First-principles data

r2SCAN+U run on YTiO3 (P21) finished: density = 4.73 g/cm³, energy above competing phases = 72 meV/atom
r2SCAN+U run on W5MoO12 (P212121, #19) finished: volume = 10.9 Å³ per atom